Computed values

NH2- and NH-covered beta-phase Si3N4(0001) (6.0 and 6.0 per nm², respectively), Sb atom (in C4H10O2Sb; bonded to 2 O, and to N of the surface) of the adsorbed product of the step N-H* + Sb(OEt)3 → N-Sb(OEt)2* + EtOH, coverage 0.67 per nm² | PBEsol ΔSCF on r²SCAN+rVV10 geometries (remark: its lab check passed, but had no case like this; its calibration, in a metal, may not carry over; the product may have lower forms; less sure, as electrons probably drifted into a level that the hole pulls down) | core-level Sb 3d5/2 binding energy (from the vacuum level of the adsorbate-free surface, calibrated to one measured line) 533.98 eV
HI on CH2CHCHCH2-precovered Mo(110) (1.8 CH2CHCHCH2/nm²), 1.12 nm² cell | RPBE//rev-vdW-DF2 (remark: the same calculation in rev-vdW-DF2 missed its lab check on clean surfaces; the layer has a lower arrangement that the search missed) | adsorption energy (negative if bound) -0.16 eV
reaction Al(N(CH3)2)3* → Al(N(CH3)2)2* + N(CH3)2* on Al/Sc-terminated Al3Sc(111) precovered with 2.5 (Cp) per nm², 2.03 nm² cell | rev-vdW-DF2 (remark: the surface itself rearranges) | Al-N distance in the transition state (breaking bond) 2.77 Å | magnitude of the transition state's imaginary frequency (rigid slab) 98 cm-1 | net Bader charge on the adsorbate in the transition state -1.08 e | zero-point correction to the forward barrier -0.07 eV
Mo3Si in Pm-3n, free-standing 1.12 nm thick (110) film, 13 atomic layers, both faces Si-terminated | r²SCAN | density of states at the Fermi level 0.497 states/(eV atom)